Simulation summary

Crystal  Symmetry  Theory  Largest atomic moment [μB]  Magnetisation [T]  Lead of parallel spins over the best other order [meV per magnetic atom]
potassium scandium chromium fluoride K4ScCr2F12  Imma  r2SCAN+U  3.07  0.00  -5
VBr2Cl  Fddd  r2SCAN+U  1.82  0.00  -3
Mn7SiO12  P42/nmc  HSE06 hybrid DFT  4.39  1.63  5
cobalt aluminum fluoride CoAlF6  Fm-3m  GGA-PBE  3.00  0.00  -11